clean hexagonal La2O3(0001), etch step *La + *OH + HF(g) → *La-F + H2O(g) (HF turning OH into H2O; once the site has reacted with 1 HF), simulation cell of 1.20 nm² by HSE06-D3(BJ)//r²SCAN+rVV10 (remark: not checked against measurements; other bonds change too) => energy of the separated products relative to the separated reactants for the best site found -0.77 eV